Simulation summary

- hydroxylated (101) face of α-cristobalite (SiO₂) bearing 4.9 Q³ silanols per nm², etch step (*O)2SiCl2 + HCl(g) → (*O)SiCl3 + *OH (HCl breaking the Si-O back bond; once the site has reacted with 1 HCl), 1.63 nm² cell: transition-state theory on HSE06-D3(BJ)//r2SCAN+rVV10 with a ωB97M-V cluster correction (remark: r2SCAN+rVV10 missed its lab check on barriers) base-10 logarithm of the reaction rate in s⁻¹ per unoccupied site, starting from the gaseous reactant at 1 Torr and 25 °C -24.1, base-10 logarithm of the reaction rate in s⁻¹ per unoccupied site, starting from the gaseous reactant at 1 Torr and 250 °C -12.9, base-10 logarithm of the reaction rate in s⁻¹ per unoccupied site, starting from the gaseous reactant at 1 Torr and 600 °C -6.9, log₁₀ of the surface reaction rate constant k (s⁻¹) from the adsorbed state at 25 °C -20.6, log₁₀ of the surface reaction rate constant k (s⁻¹) from the adsorbed state at 250 °C -6.6, log₁₀ of the surface reaction rate constant k (s⁻¹) from the adsorbed state at 600 °C 0.8